K2SeSO8 [P1] | r2SCAN | CBM effective mass: 2.59 m₀
Pb3SSe2 [C2/c] | r2SCAN+rVV10 (remark: doubtful) | CBM effective mass: 0.15 m₀
Sn5GeSi4 [Imm2] | PBEsol (remark: doubtful: the gap is so narrow that the bands may be inverted) | CBM effective mass: 0.12 m₀
BaCaMo2O8 [I-4] | MS-PBEl (remark: doubtful) | CBM effective mass: 3.13 m₀